Simulation summary

tetragonal Sc1 Se1 (space group I4/mmm), I atom occupying a Se lattice site, -1.6% biaxial strain in the (001) plane, 1/16 doping / r²SCAN (remark: doubtful: it includes the strain energy of another functional's geometry) / ΔE_sub: 2.88 eV
theta-Al2Cu (space group I4/mcm), Ag substituting for Cu, 1 in 8 / rVV10 (remark: doubtful: it includes the strain energy of another functional's geometry) / ΔE_sub: 0.85 eV
rhombohedral ordered ZnGa0.5Al1.5O4 (space group R-3m), In atom occupying a Zn lattice site, site fraction 1/4 / GGA-PBEsol / ΔE_sub: 2.31 eV
rhombohedral C1 Hf1 O1 Sr1 (space group R3m), N atom occupying an O lattice site, site fraction 1/7 / MACE-MPA-0 (machine-learned potential) / ΔE_sub: 3.11 eV
Y2AsBr3 (space group P4/mmm), Se substituting for As, 1 in 4 / PBE+rVV10L (remark: doubtful: it includes the strain energy of another functional's geometry) / ΔE_sub: -1.76 eV
ZrSi3O8 (space group C2), N substituting for O (site 2 of 4), 1 in 16 / SevenNet-0 (machine-learned potential) / ΔE_sub: 5.14 eV
orthorhombic Al1 Ga3 In2 Sb6 (space group Pmm2), Te atom occupying a Sb lattice site (site 2 of 4), site fraction 1/12 / GGA-PBE (remark: doubtful: it includes the strain energy of another functional's geometry) / ΔE_sub: -0.11 eV
orthorhombic ordered Au3Sn0.5Ge0.5 (space group Pmm2), Sb atom occupying a Sn lattice site, site fraction 1/4 / PET-OMAD-S (machine-learned potential) / ΔE_sub: 0.45 eV
monoclinic Bi1 Nb1 O4 (space group P2/c), Ta atom occupying a Nb lattice site, site fraction 1/4 / r2SCAN+rVV10 (remark: doubtful: it includes the strain energy of another functional's geometry) / ΔE_sub: -1.12 eV
orthorhombic I1 Sb1 Se1 (space group Pnma), Br atom occupying a Se lattice site, site fraction 1/8 / PBE+D3(BJ) / ΔE_sub: 0.44 eV
orthorhombic Ge3 N8 Si2 Zr1 (space group Imm2), Sn atom occupying a Ge lattice site (6-fold site), site fraction 1/6 / PET-OMat-S (machine-learned potential) / ΔE_sub: 0.95 eV
tetragonal γ-LiAlO2, Zn atom occupying a Li lattice site, site fraction 1/8 / r²SCAN / ΔE_sub: 4.40 eV
monoclinic Hf1 N3 Nb1 Ti1 (space group C2), P atom occupying a N lattice site (site 2 of 3), site fraction 1/15 / GGA-PBEsol (remark: doubtful) / ΔE_sub: 3.36 eV
GaAl4N5 (space group R3m), Ge substituting for Ga, 1 in 4 / PET-OMat-S (machine-learned potential) / ΔE_sub: 0.83 eV
Si2N2O (space group Cmc21), Sb substituting for Si, 1 in 12 / SevenNet-l3i5 (machine-learned potential) / ΔE_sub: 5.72 eV
WSeS (space group P3m1), Mo substituting for W (next to 6 S), 1 in 12 / PBE+D3(BJ) / ΔE_sub: -0.21 eV
trigonal C1 Hf1 Mo1 (space group P31m), Si atom occupying a C lattice site (site 1 of 2), site fraction 1/9 / GGA-PBEsol / ΔE_sub: 2.57 eV
hexagonal Hf2 S1 (space group P63/mmc), Cl atom occupying a S lattice site, site fraction 1/8 / PET-OMat-S (machine-learned potential) / ΔE_sub: 1.50 eV
cubic Ag2 Mg3 Te4 (space group P-43m), Bi atom occupying a Te lattice site, site fraction 1/16 / PET-OMAD-S (machine-learned potential) / ΔE_sub: 1.97 eV
rhombohedral C1 Si6 Sn1 (space group R3m), Bi atom occupying a Sn lattice site, site fraction 1/4 / LDA (remark: doubtful: it includes the strain energy of another functional's geometry) / ΔE_sub: 0.97 eV
tetragonal Si1 Te1 Zr1 (space group P4/nmm), Se atom occupying a Te lattice site, site fraction 1/16 / LDA (remark: doubtful: it includes the strain energy of another functional's geometry) / ΔE_sub: -0.85 eV
cubic Nb1 Ni1 Si1 (space group F-43m), Fe atom occupying a Ni lattice site, site fraction 1/8 / GGA-PBEsol / ΔE_sub: -1.15 eV
monoclinic Ba2 Bi2 O2 Se3 (space group C2/m), P atom occupying a Se lattice site (6-fold site), site fraction 1/9 / GGA-PBEsol / ΔE_sub: 2.31 eV
monoclinic Hf2 O8 Ti1 V1 (space group Pm), In atom occupying a Hf lattice site (site 1 of 2), site fraction 1/4 / GGA-PBE (remark: doubtful) / ΔE_sub: 5.32 eV